According to PBEsol, Ag5Sn (space group R32) has a calculated band gap E_g of 0.0 eV.

At the rev-vdW-DF2 level, W2O3I2Br2 (space group P1) shows a ΔH_f of -1.4 eV/atom.

According to PBEsol, VTe (space group Cmcm) has a maximum spin magnetic moment on a single atom of 1.941 Bohr magnetons.

According to r²SCAN+D3(BJ), La2GeBr2 (space group P-3m1) (+2.25% shear strain between [1-100] and [11-20]) (remark: doubtful) has a hole effective mass m_h* harmonically averaged over directions of 0.969 m_e.

At the LDA level, ZrIrSi (space group P-62m) shows a DOS near E_F (about ±0.2 eV) of 0.510 states/eV per atom.

At the rev-vdW-DF2 level, TlGaSTe (space group P3m1) shows a DOS near E_F (about ±0.2 eV) of 0.140 states/eV per atom.

At the LDA level, C26H16S2 (space group P2_1/c) shows a calculated band gap E_g of 2.2 eV.

According to r²SCAN+SOC, MgTa2O6 (space group P42/mnm) (+3% uniaxial strain along [110]) has an effective mass of electrons of 1.76 m_e.